Crystal; Case; Method; Remark; ETS − E(separately adsorbed products) [eV]
*BF2 → *BF + *F on Mo(321) predosed with boron to 23.4 atoms nm⁻²; periodic surface cell of 1.11 square nanometres; optB88-vdW//rev-vdW-DF2; "the same calculation in rev-vdW-DF2 missed its lab check on clean surfaces' barriers; the surface itself rearranges; the layer rearranges into a lower form than its reference; the layer has a lower arrangement that the search missed; the barrier may be too high, as the path starts above the reactants' lowest state"; 1.11
the reaction SiH4* → SiH3* + H* on Ru(0001) precovered with 11.8 Si per nm²; 1.02 nm² cell; r2SCAN+rVV10//rev-vdW-DF2; "the same calculation in rev-vdW-DF2 missed its lab check on clean surfaces' barriers; the surface itself rearranges; the layer rearranges into a lower form than its reference; the layer has a lower arrangement that the search missed"; 1.94